Task: estimate the PBEsol + non-self-consistent spin-orbit coupling on rescaled r2SCAN geometries result for an unsupported (001) film with a thickness of 3.08 nm, made of platinum silicide Pt2Si (#139) (thickness 21 atomic layers, two Si-terminated surfaces, T = 300 K, I ∥ [110]) (remark: not checked against measurements).
Answer: ballistic-limit G/W 13.5 G₀/nm, Sharvin conductance per unit area 0.341 ×10¹⁵ S/m², (G_bal/A)/(G_bal/A)_bulk 0.662 and electrical conductivity normalized to the bulk value for the same constant relaxation time 0.477

Task: estimate the PBEsol + non-self-consistent spin-orbit coupling on rescaled r2SCAN geometries result for an unsupported (100) film with a thickness of 1.84 nm, made of niobium phosphide NbP (#109) (at 300 K, for charge transport in the [010] direction in a slab of 11 atomic planes) (remark: not checked against measurements; functionals differ widely on its moments; very sensitive to the Fermi level).
Answer: ballistic-limit G/W 4.19 G₀/nm, Sharvin conductance per unit area 0.178 ×10¹⁵ S/m², (G_bal/A)/(G_bal/A)_bulk 3.05 and electrical conductivity normalized to the bulk value for the same constant relaxation time 1.67

Task: estimate the PBEsol on rescaled r2SCAN geometries result for an unsupported (10-10) film with a thickness of 0.84 nm, made of molybdenum phosphide MoP (#187) (asymmetric slab of 6 atomic layers, ordered O adlayer of 9.7 atoms/nm² on the P-terminated top surface, T = 300 K, transport along [1-210]) (remark: not checked against measurements).
Answer: G_ball/W (ΔE_F = -0.2 eV) 5.72 G₀/nm, G_ball/W (ΔE_F = -0.1 eV) 5.98 G₀/nm, G_ball/W (ΔE_F = +0.1 eV) 6.04 G₀/nm and G_ball/W (ΔE_F = +0.2 eV) 5.76 G₀/nm

Q: What does r2SCAN meta-GGA give for an unsupported (10-10) film with a thickness of 2.91 nm, made of intermetallic Cu2Al3 (#164) (thickness 25 atomic layers, two Al-terminated surfaces, T = 300 K, I ∥ [0001]) (remark: not checked against measurements)?
A: The ballistic-limit G/W is 13.3 G₀/nm, the Sharvin conductance per unit area is 0.354 ×10¹⁵ S/m², the (G_bal/A)/(G_bal/A)_bulk is 0.666 and the electrical conductivity normalized to the bulk value for the same constant relaxation time is 0.409.

Task: estimate the PBEsol on rescaled r2SCAN geometries result for an unsupported (111) film with a thickness of 2.99 nm, made of hafnium nitride HfN (#225) (thickness 23 atomic layers, two Hf-terminated surfaces, T = 300 K, I ∥ [1-21]) (remark: not checked against measurements; a slightly lower magnetic state may exist).
Answer: G_ball/W (ΔE_F = -0.2 eV) 26.0 G₀/nm, G_ball/W (ΔE_F = -0.1 eV) 26.8 G₀/nm, G_ball/W (ΔE_F = +0.1 eV) 27.3 G₀/nm and G_ball/W (ΔE_F = +0.2 eV) 28.1 G₀/nm

Task: estimate the PBEsol on rescaled r2SCAN geometries result for a free-standing 0.8 nm thick (100) film of CuAl2 (I4/mcm) (8 atomic layers, both faces Al-terminated and cut 1.09 Å above the next Al layer, with 3.5 O atoms/nm² adsorbed in an ordered layer on the top face, 300 K, current along [010]) (remark: not checked against measurements; partly reconstructed from the ideal cut).
Answer: ballistic-limit G/W 5.62 G₀/nm, Sharvin conductance per unit area 0.543 ×10¹⁵ S/m², (G_bal/A)/(G_bal/A)_bulk 0.569, electrical conductivity normalized to the bulk value for the same constant relaxation time 0.449 and ballistic conductance ratio G/G_clean (same crystallographic direction) 0.714

Q: What does r2SCAN meta-GGA give for a free-standing 1.79 nm thick (100) film of TaC (Fm-3m) (8 atomic layers, 300 K, current along [001]) (remark: not checked against measurements)?
A: The ballistic-limit G/W is 21.9 G₀/nm, the Sharvin conductance per unit area is 0.948 ×10¹⁵ S/m², the (G_bal/A)/(G_bal/A)_bulk is 1.01 and the electrical conductivity normalized to the bulk value for the same constant relaxation time is 0.844.

Q: What does RPBE on rescaled r2SCAN geometries give for an unsupported (100) film with a thickness of 1.75 nm, made of cobalt silicide CoSi (#198) (32 at. layers, each face Co/Si-term. and cut 0.87 Å above next Co/Si layer, ordered F(ads) on top face, 5.2 at./nm², T = 300 K, I ∥ lower-conductance in-plane <100>) (remark: not checked against measurements; functionals differ widely on its moments)?
A: The ballistic-limit G/W is 3.69 G₀/nm, the Sharvin conductance per unit area is 0.161 ×10¹⁵ S/m², the (G_bal/A)/(G_bal/A)_bulk is 2.13, the electrical conductivity normalized to the bulk value for the same constant relaxation time is 1.59, the relative contribution of the majority spin channel to the total ballistic conductance is 54 % and the ballistic conductance ratio G/G_clean (same crystallographic direction) is 0.892.

Task: estimate the PBEsol on rescaled r2SCAN geometries result for an unsupported (110) film with a thickness of 1.32 nm, made of intermetallic Os2Al3 (#139) (at 300 K, for charge transport in the [1-10] direction in a slab of 6 atomic planes) (remark: not checked against measurements).
Answer: G_ball/W (ΔE_F = -0.2 eV) 11.6 G₀/nm, G_ball/W (ΔE_F = -0.1 eV) 11.2 G₀/nm, G_ball/W (ΔE_F = +0.1 eV) 7.75 G₀/nm and G_ball/W (ΔE_F = +0.2 eV) 6.61 G₀/nm

Task: estimate the PBEsol on rescaled r2SCAN geometries result for an unsupported (010) film with a thickness of 0.93 nm, made of rhodium silicide RhSi (#62) (at 300 K, for charge transport in the [001] direction in a slab of 6 atomic planes) (remark: not checked against measurements).
Answer: G_ball/W (ΔE_F = -0.2 eV) 2.79 G₀/nm, G_ball/W (ΔE_F = -0.1 eV) 2.53 G₀/nm, G_ball/W (ΔE_F = +0.1 eV) 2.28 G₀/nm and G_ball/W (ΔE_F = +0.2 eV) 2.56 G₀/nm

Q: What does PBEsol on rescaled r2SCAN geometries give for an unsupported (110) film with a thickness of 2.95 nm, made of intermetallic TiAl (#123) (21-layer film with Al termination top and bottom, indexed on the four-atom cell, 300 K, I ∥ [1-10]) (remark: not checked against measurements; functionals differ widely on its moments)?
A: The G_ball/W (ΔE_F = -0.2 eV) is 29.1 G₀/nm, the G_ball/W (ΔE_F = -0.1 eV) is 29.2 G₀/nm, the G_ball/W (ΔE_F = +0.1 eV) is 28.3 G₀/nm and the G_ball/W (ΔE_F = +0.2 eV) is 28.2 G₀/nm.

Q: What does PBEsol on rescaled r2SCAN geometries give for a free-standing 1.06 nm thick (110) film of AuAl2 (Fm-3m) (5 atomic layers, 300 K, current along [001]) (remark: not checked against measurements)?
A: The ballistic-limit G/W is 9.23 G₀/nm, the Sharvin conductance per unit area is 0.674 ×10¹⁵ S/m², the (G_bal/A)/(G_bal/A)_bulk is 0.909 and the electrical conductivity normalized to the bulk value for the same constant relaxation time is 0.637.